First-principles data

Crystal, System, Theory, Remark, ³⁹K isotropic hyperfine coupling constant A_iso [MHz], b for ³⁹K (A∥ = a + 2b) [MHz]
alpha-quartz SiO₂, "defect pair of a carbon-for-silicon substitution and potassium at an interstitial site (C_Si–Kᵢ), charge 0, spin 1/2, about C1 symmetry, nucleus: K with 7 O at 2.35 to 2.80 Å and 1 C at 3.04 Å, part of the defect, 3.04 Å from the atom with the most spin", DFT-HSE06, the isotropic part lacks core polarization, 3.41, 0.24